{"formula": "Ti4ReCo", "sg": "Cmmm", "xc": "hybrid DFT (HSE06)", "theoretical bandgap energy [eV]": 0.00}
{"formula": "Pb4CdTe5", "sg": "P-6m2", "xc": "hybrid DFT (HSE06)", "theoretical bandgap energy [eV]": 0.43}
{"formula": "Cd3ZnSe3Te", "sg": "Pm", "xc": "hybrid DFT (HSE06)", "theoretical bandgap energy [eV]": 1.61}
{"formula": "Zn2LaSi2", "sg": "P4/mmm", "xc": "hybrid DFT (HSE06)", "theoretical bandgap energy [eV]": 0.00}